two-layer pseudowollastonite (monocalcium silicate), (001) biaxial strain, ε_∥ = +2%, ε_⊥ = 0 by r2SCAN meta-GGA → elastic strain energy 5.650 meV atom⁻¹, average in-plane stress (tensile positive) 3.275 GPa
BaMgPH (P63mc, No. 186), (0001) biaxial strain, ε_∥ = -3%, ε_⊥ = 0 by r²SCAN+D3(BJ) → elastic strain energy 17.61 meV atom⁻¹, average in-plane stress (tensile positive) -4.290 GPa